Computed values

| formula | symmetry | functional | result |
|---|---|---|---|
| Na5Li3Nb8O24 | R3 | r²SCAN, for one domain at 0 K | magnitude of the longitudinal piezoelectric coefficient d33 along c 13.0 pC/N |
| Li2CdBr4 | I-42m | r²SCAN+rVV10, for one domain at 0 K | magnitude of the longitudinal piezoelectric coefficient d33 along c 0.0 pC/N |
| BiTiSbO6 | P312, #149 | r²SCAN, for one domain at 0 K | magnitude of the longitudinal piezoelectric coefficient d33 along c 0.0 pC/N |
| LiGeBr3 | R-3, #148 | a symmetry test for piezoelectricity | magnitude of the longitudinal piezoelectric coefficient d33 along c 0.0 pC/N; max. k_t² 0.0 %; largest d33 over all crystal orientations 0.0 pC/N; highest longitudinal piezoelectric stress constant 0.00 C/m²; largest thin-film transverse piezoelectric coefficient e31,f 0.00 C/m²; largest g33 over all crystal orientations 0 mV m/N |
| Zn2(NH2)F3 | P2_1/m, #11 | a symmetry test for piezoelectricity | magnitude of the longitudinal piezoelectric coefficient d33 along c 0.0 pC/N; max. k_t² 0.0 %; largest d33 over all crystal orientations 0.0 pC/N; highest longitudinal piezoelectric stress constant 0.00 C/m²; largest thin-film transverse piezoelectric coefficient e31,f 0.00 C/m²; largest g33 over all crystal orientations 0 mV m/N |
| CaAlSiO4(OH) | P212121 | r²SCAN, for one domain at 0 K | magnitude of the longitudinal piezoelectric coefficient d33 along c 0.0 pC/N |
| Rb3NbO4 | Pmn21 | r²SCAN, for one domain at 0 K | magnitude of the longitudinal piezoelectric coefficient d33 along c 45.0 pC/N |
| lithium strontium germanate | I-42m, #121 | r²SCAN, for one domain at 0 K | magnitude of the longitudinal piezoelectric coefficient d33 along c 0.0 pC/N |